Simulation summary

U2Ni3Al in P63/mmc, hexagonal, +0.8% axial strain in the [11-20] direction
functional: DFT (PBEsol)
net spin moment: 0.35 Bohr magnetons per atom

MgZrPt4Ga2 in Amm2, orthorhombic, (001) biaxial strain, ε_∥ = +3%, ε_⊥ = 0
functional: SCAN+rVV10
density of electronic states g(E) within roughly 0.2 eV on either side of the Fermi level: 0.343 states/eV per atom

MgGe2 in R-3m, rhombohedral
functional: DFT (r2SCAN)
cell volume per atom: 20.8 Å3/atom

Y2Zr2BiSb in Cmcm, orthorhombic
functional: DFT (r2SCAN)
computed band-gap energy: 0.00 eV

HfSe2 in Pnma, orthorhombic
functional: rev-vdW-DF2
formation energy per atom: -1.15 eV per atom

W6NiGa in Pm-3, cubic
functional: DFT (PBEsol)
density of electronic states g(E) within roughly 0.2 eV on either side of the Fermi level: 0.559 states/eV per atom

Ti2Co3Ir in R-3m, +2.25% shear strain between [11-20] and [0001]
functional: DFT (PBEsol)
computed band-gap energy: 0.00 eV

ilmenite-type ZnGeO3 in R-3, +2.25% shear strain between [0001] and [1-100]
functional: DD-RSH-CAM
computed band-gap energy: 5.81 eV

CdGa2 in I4/mmm, tetragonal
functional: r2SCAN+SOC
density of electronic states g(E) within roughly 0.2 eV on either side of the Fermi level: 0.343 states/eV per atom
Fermi velocity averaged over the Fermi surface: 13.33 10⁵ m/s

Ba2MoWO8 in I-4
functional: hybrid DFT (HSE06)
a-axis lattice constant: 5.641 angstrom
c-axis length: 12.75 angstrom
density ρ: 5.585 g/cc
average nearest-neighbor distance ⟨d_NN⟩: 1.937 angstrom

NaLiGeTeO6 in R3, rhombohedral, -2% isotropic strain within the (0001) plane
functional: hybrid DFT (HSE06)
computed band-gap energy: 5.58 eV

Mn2PtPdNi2 in P4/mmm, tetragonal
functional: PET-OMat-S (machine-learned potential)
cell volume per atom: 13.5 Å3/atom

HgSe in P3221, trigonal, +2.4% axial strain in the [1-100] direction
functional: hybrid DFT (HSE06)
computed band-gap energy: 2.10 eV
lab value: unstrained HgSe (F-43m): band gap = 0.0 eV (zero-gap material)

Cd3Hg2SSe4 in R3m, rhombohedral, -1% axial strain in the [0001] direction
functional: PET-MAD-S 1.6 (machine-learned potential)
cell volume per atom: 28.4 Å3/atom

Ba2SrZr2TiO9 in P-3m1, trigonal
functional: mTASK
computed band-gap energy: 3.84 eV

LiAgGa2Sn2Se8 in Imm2, orthorhombic
functional: hybrid DFT (HSE06)
computed band-gap energy: 0.91 eV

Zr6MnSn2 in P-62m, hexagonal
functional: DFT (PBEsol)
B_0: 115 GPa

Co5WSi4 in P4/mmm
functional: DFT (r2SCAN)
shear sound speed (polycrystalline): 3.292 km s⁻¹
elastic Debye temperature θ_D: 494.9 K

W2Mo2CrN5 in P3m1, trigonal, +0.75% axial strain in the [0001] direction
functional: DFT (PBEsol)
cell volume per atom: 9.6 Å3/atom

Bi2O5 in C2/c, monoclinic
functional: MACE-MPA-0 (machine-learned potential)
remark: without LO-TO splitting
maximum zone-center phonon frequency (no LO-TO splitting): 593 1/cm

LaPtAuGa2 in P4/nmm
functional: DFT (PBEsol)
a-axis lattice constant: 4.380 angstrom
c-axis length: 10.27 angstrom
density ρ: 11.30 g/cc
average nearest-neighbor distance ⟨d_NN⟩: 2.667 angstrom

WCo2Ni in P4/mmm, tetragonal, +1.2% axial strain in the [001] direction
functional: DFT (PBEsol)
cell volume per atom: 11.3 Å3/atom

Cu6SnMoS8 in F-43m, +1.8% shear strain between [110] and [001]
functional: SG4
electron effective mass m*: 0.18 mₑ

InAlS2Se in Cmc21, orthorhombic
functional: rev-vdW-DF2
directional harmonic mean hole mass ⟨1/m_h*⟩⁻¹: 0.795 mₑ
polycrystalline shear modulus in the Voigt-Reuss-Hill approximation: 19.25 GPa
Young's modulus (Voigt–Reuss–Hill average): 49.01 GPa
Poisson's ratio (Voigt–Reuss–Hill average): 0.273